Simulation summary

Task: estimate the GGA-PBEsol result for a (001) slab of NiPd₂IrGe₂ in P4̄m2, tetragonal (19.3 Å film).
Answer: electronic density of states near the Fermi level (within about 0.2 eV) 0.469 states/eV per atom

Q: What does RPBE give for a (110) slab of β-Mg₂Si (4.5 Å film)?
A: The ionisation energy is 3.68 eV.

Q: What does rev-vdW-DF2 give for MoSeTe in C2/m, monoclinic?
A: The average volume per atom is 23.2 Å^3/atom.

Task: estimate the SevenNet-l3i5 (machine-learned potential) result for a (112̄0) slab of AlAg in P6̄m2, hexagonal (4.4 Å film).
Answer: γ_surf 1.06 J/m2

Task: estimate the AM05 result for Ge incorporated on the As sublattice (Ge(As)) in SrAs₂O₆ in P3̄1m, trigonal (1 in 6).
Answer: total spin moment ms of the cell 1 μ_B and largest on-site spin moment 0.087 μ_B

Task: estimate the DFT-LDA result for SnZrHf₂O₈ in I4̄2m, tetragonal (remark: doubtful: it includes the strain energy of another functional's geometry).
Answer: formation energy from the elements -3.38 eV/atom

Task: estimate the HSE06@PBE result for a (101̄0) slab of cinnabar-type HgTe (10.4 Å film).
Answer: ionisation energy 5.14 eV
When HgTe (F-43m) is measured, the ionisation energy is 5.5 eV (photoelectric threshold).

Q: What does TPSS give for Sb incorporated on the Ge sublattice (Sb(Ge)) in GeBi₂Te₄ in R3̄m, rhombohedral (1 in 4) (remark: doubtful: it includes the strain energy of another functional's geometry)?
A: The substitution energy is 0.56 eV.

Q: What does PET-OMat-S (machine-learned potential) give for the neutral As vacancy (V(As)) (site 3 of 3) in AlInPAs in P3m1, trigonal (36-atom cell, from the pure elements)?
A: The formation enthalpy is 3.74 eV.

Task: estimate the DFT-LDA result for the (010) surface of B33 ZrNi in Cmcm (20.0 Å film).
Answer: electronic density of states near the Fermi level (within about 0.2 eV) 0.873 states/eV per atom

Q: What does PBE+D3(BJ) give for a two-dimensional crystal of AgNO₂ in Imm2, orthorhombic (1 layer)?
A: The cleavage energy Ecl is 0.41 J/m2.

Task: estimate the GGA-PBEsol result for a (010) slab of WNb in Cmme, orthorhombic (4.5 Å film).
Answer: WF 4.59 eV